Computed values

PET-OMat-S (machine-learned potential) gives orthorhombic Zr2Co4MgZn (Amm2) (remark: without LO-TO splitting) a top optical phonon of 339 cm-1. DFT (r2SCAN) gives hexagonal KBeP (P63/mmc) a mean electron mass of 0.44 m_e. PBEsol+SOC predicts that orthorhombic Hf4NbCrN6 (Amm2) (remark: doubtful: the run may have ended in a false, metastable or unconverged electronic or spin state) has a density of states within about 0.4 eV of the Fermi level of 0.529 states/eV per atom and a largest spin moment on one atom of 0.001 μB. r2SCAN+D3(BJ) gives VTe3 (Cmcm) (at 1 GPa) a lattice constant a of 3.514 Å, a lattice constant b of 13.00 Å, a lattice constant c of 8.416 Å, a density of 7.491 g/cm³, a mean distance to the nearest neighbour of 2.723 Å and a shortest distance from V to its first shell of neighbours of 2.675 Å.